Simulation summary

An N atom (in a molecule with no bond to the surface; bonded to 2 H and C; accepting an H bond from O) of intact adsorbed ethylenediamine on hydroxylated α-cristobalite SiO2(101) (single silanols, 4.9 OH/nm²) (coverage 0.61 per nm²) was studied in r2SCAN+rVV10, where its bond length N-H equals 1.01 Å, its bond length N-C equals 1.48 Å, its hydrogen-bond length from H to its acceptor (accepted from O) equals 1.66 Å and its height above the adsorbate-free surface's top heavy atom equals 1.8 Å. Within r2SCAN+rVV10, a surface N atom (bonded to H and Si, and to W of the adsorbate; level with the adsorbate-free surface's top heavy atom) beside intact adsorbed WF6 on β-Si3N4(10-10) with 4.5 NH2 and 4.5 NH per nm² (coverage 0.76 per nm²) (remark: a bond of the surface opens) is found to have a bond length N-H of 1.02 Å, a bond length N-Si of 1.75 Å and a bond length N-W (to the adsorbate) of 1.99 Å. Within r2SCAN+rVV10, an N atom (bonded to H and 2 C, and to Si of the surface) of intact adsorbed pyrrole on clean (010)-oriented NiSi surface (Pnma convention, b shorter than a and c) (coverage 0.89 per nm²) (remark: the thin slab distorts; the surface is metastable, as it has a lower form) is found to have a bond length N-H of 1.02 Å, a shortest bond length N-C of 1.48 Å, a longest bond length N-C of 1.54 Å, a bond length N-Si (to the surface) of 2.00 Å and a height above the adsorbate-free surface's top heavy atom of 1.7 Å. An N atom (in H3N2; bonded to H and N, and to Al of the surface) of the adsorbed product of the step N2H4 → NHNH2* + H* (N2H4 dissociates at a bond to H) on bare AlN(10-10) surface (coverage 1.08 per nm²) was studied in r2SCAN+rVV10 (remark: the product may have lower forms), where its bond length N-H equals 1.01 Å, its bond length N-N equals 1.47 Å, its bond length N-Al (to the surface) equals 1.89 Å and its height above the adsorbate-free surface's top heavy atom equals 1.8 Å. Within r2SCAN+rVV10, an N atom (in CH5GaN; bonded to 2 H and Ga; accepting 2 H bonds from N) of the adsorbed product of the step N-GaMe2* + NH3 → N-GaMe(NH2)* + CH4 (earlier: GaMe3 binds at N-H and loses Me as CH4) on GaN(10-10) surface with every topmost Ga capped by one NH2 and every topmost N by one H (coverage 1.01 per nm²) (remark: the product may have lower forms) is found to have a bond length N-H of 1.02 Å, a bond length N-Ga of 1.92 Å, a shortest hydrogen-bond length from H to its acceptor (accepted from N) of 2.13 Å and a height above the adsorbate-free surface's top heavy atom of 0.8 Å. Within PBEsol at r2SCAN's lattice, H_i–N_P in cubic gallium monophosphide (charge 0, C3v symmetry) is found to have a bond length N-H (at the defect, 64-site cell, one k-point) of 1.059 Å. Within r2SCAN+rVV10, an N atom (bonded to 2 H and C) of intact adsorbed aniline on Pt(111) (clean surface) (coverage 0.94 per nm²) is found to have a bond length N-H of 1.01 Å, a bond length N-C of 1.35 Å and a height above the adsorbate-free surface's top heavy atom of 2.9 Å.